First-principles data

When trigonal InGaAlP₃(112̄0) surface (P3m1) (5.9 Å slab) is calculated with WC (remark: doubtful: it includes the strain energy of another functional's geometry), the surface formation energy is 0.88 J/m².

We ran PBE on the (111) surface of CuNi3 (Pm-3m) (10.1 Å film) (remark: doubtful: it includes the strain energy of another functional's geometry) and found that its surface formation energy is 1.76 J/m².

When tetragonal HfPdBi(110) surface (I4mm) (7.2 Å slab) is calculated with PET-OMat-S (machine-learned potential), the surface formation energy is 0.90 J/m².

We ran rigid-ion Morse (force field) on the (100) surface of alpha-PbO2-type SnO2 (Pbcn) (7.2 Å film) and found that its surface formation energy is 2.63 J/m².

We ran PBE on tetragonal LaMn₂Ge₂(101) surface (I4/mmm) (11.4 Å slab) and found that its surface formation energy is 1.34 J/m².

When trigonal Pt₂Al₃(101̄0) surface (P3̄m1) (10.9 Å slab) is calculated with rSCAN (remark: doubtful: it includes the strain energy of another functional's geometry), the surface formation energy is 2.00 J/m².

When AlN(101̄0) surface (8.1 Å slab) is calculated with PBE, the surface formation energy is 2.11 J/m².

When trigonal InGaAlAs₃(112̄0) surface (P3m1) (8.2 Å slab) is calculated with revTPSS (remark: doubtful: it includes the strain energy of another functional's geometry), the surface formation energy is 0.54 J/m².

We ran WC on TiN(001) surface (10.5 Å slab) (remark: doubtful: it includes the strain energy of another functional's geometry) and found that its surface formation energy is 1.45 J/m².

We ran PBEsol on rock-salt CsCl(001) surface (13.8 Å slab) and found that its surface formation energy is 0.10 J/m².

We ran r²SCAN+SOC on orthorhombic ThPd(001) surface (Pnma) (5.8 Å slab) (remark: doubtful: it includes the strain energy of another functional's geometry) and found that its surface formation energy is 1.46 J/m².

We ran PBEsol on the (110) surface of CsSrCl3 (Cmcm) (4.1 Å film) and found that its surface formation energy is 0.28 J/m².

We ran PBE on orthorhombic VW₂Si₆(001) surface (Fmmm) (13.6 Å slab) and found that its surface formation energy is 2.27 J/m².

When the (001) surface of epsilon-Ti2N (P42/mnm) (4.5 Å film) is calculated with PBEsol, the surface formation energy is 2.93 J/m².

We ran PBEsol on monoclinic CdBiS₂Br(100) surface (C2/m) (19.9 Å slab) (remark: doubtful: it includes the strain energy of another functional's geometry) and found that its surface formation energy is 0.49 J/m².

When the (010) surface of VGeO4 (Cmmm) (9.7 Å film) is calculated with MACE-MPA-0 (machine-learned potential), the surface formation energy is 0.59 J/m².